{"formula": "Li₂InGaSi₂Te₂Se₆", "sg": "P1", "xc": "r2SCAN+rVV10", "net magnetic moment [μB/atom]": 0.00}
{"formula": "LiTa₂N₃", "sg": "Pnma", "xc": "DFT-r2SCAN", "net magnetic moment [μB/atom]": 0.00}
{"formula": "Ta4Nb3Te14", "sg": "C2/m", "xc": "r2SCAN+rVV10", "formation energy [eV/atom]": -0.48}
{"formula": "cadmium silicon diphosphide chalcopyrite", "xc": "a search for surface states (r2SCAN)", "remark": "may differ on a face or cut of like energy", "computed part of the gap that surface states fill [eV]": 0.35, "computed reach of filled surface states into the gap [eV]": 0.00, "computed reach of empty surface states into the gap [eV]": 0.35}
{"formula": "Sc₇PbB₁₂Bi", "sg": "P3m1", "xc": "r2SCAN+rVV10", "volume [Å³/atom]": 12.3}
{"formula": "KMg2V4Si8O24", "sg": "P2/m", "xc": "DFT-r2SCAN", "density [g/cm³]": 3.14, "energy above competing phases [meV/atom]": 11, "cohesive energy [eV/atom]": 6.18, "states at Fermi level [per eV per atom]": 0.27}
{"formula": "Li3Sr2CuSi2O8", "sg": "P21212", "xc": "the study of doping limits (r2SCAN, against HSE06's band edges)", "n-type doping limit below the conduction-band bottom [eV]": 3.32}
{"formula": "half-Heusler titanium cobalt antimonide", "sg": "F4̄3m", "xc": "DFT-HSE06", "computed band gap [eV]": 1.40}
{"formula": "BeGeSi₂₉N₄₀", "sg": "Pm", "xc": "DFT-r2SCAN", "shear modulus [GPa]": 134, "Young's modulus [GPa]": 340}
{"formula": "Mn₅Co₆Si", "sg": "Immm", "xc": "DFT-r2SCAN", "mean energy of a set of vacancies [eV]": 2.13}
{"formula": "TlGaO₃", "sg": "Pnma", "xc": "DFT-HSE06", "computed band gap [eV]": 1.68}
{"formula": "NaLiNdCuOSeS", "sg": "Pmmn", "xc": "r2SCAN+rVV10", "formation energy [eV/atom]": -1.77}
{"formula": "Lu₅Y₆AgO₁₈", "sg": "Cm", "case": "start: r²SCAN", "xc": "GW (G₀W₀@r2SCAN)", "computed band gap [eV]": 2.66}
{"formula": "TlInF₄", "sg": "C2/c", "xc": "DFT-r2SCAN", "hole self-trapping energy [eV]": 0.81, "depth of the self-trapped hole's level [eV]": 2.19}
{"formula": "ReGaSi", "sg": "Fdd2", "xc": "r2SCAN+rVV10", "density [g/cm³]": 11.64, "energy above competing phases [meV/atom]": 139, "cohesive energy [eV/atom]": 5.49}
{"formula": "Ge₄Te₃Se", "sg": "R3m", "xc": "r2SCAN+rVV10", "net magnetic moment [μB/atom]": 0.00}
{"formula": "Zr36Ni11BiN12", "sg": "Pmm2", "xc": "r2SCAN, quasi-harmonic to first order", "mean linear thermal expansion at 300 K by r2SCAN [10⁻⁶/K]": 7.3, "mean linear thermal expansion from 300 to 1000 K by r2SCAN [10⁻⁶/K]": 8.0, "mean Grüneisen parameter at 300 K by r2SCAN": 1.52, "thermal pressure coefficient at 300 K by r2SCAN [MPa/K]": 3.47}
{"formula": "Tm₄Y₃P₃S₆", "sg": "P31m", "xc": "DFT-HSE06", "remark": "4f levels left out", "computed band gap [eV]": 1.09}
{"formula": "Mn₂GeO₆", "sg": "P4₂/mnm", "xc": "r2SCAN+U", "density [g/cm³]": 5.53, "energy above competing phases [meV/atom]": 1}
{"formula": "Ba8RuTa15O48", "sg": "P312", "xc": "DFT-r2SCAN", "remark": "the magnetic order is undecided", "net magnetic moment [μB/atom]": 0.04}
{"formula": "LuZrN₂(001) surface", "sg": "P4/nmm", "case": "slab: large", "xc": "DFT-r2SCAN", "adsorption energy of H by r2SCAN [eV]": -0.04}
{"formula": "TaNb₅BiTe", "sg": "Pmm2", "xc": "DFT-r2SCAN", "net magnetic moment [μB/atom]": 0.00}
{"formula": "Pb₁₁GdSbTe₁₇(111̄) surface", "sg": "P1", "xc": "r2SCAN+rVV10", "surface energy [J/m2]": 0.38}
{"formula": "Ba₃Sr₂(BO₃)₃Br", "sg": "C222₁", "xc": "r2SCAN+rVV10", "shear modulus [GPa]": 25, "Young's modulus [GPa]": 67.3}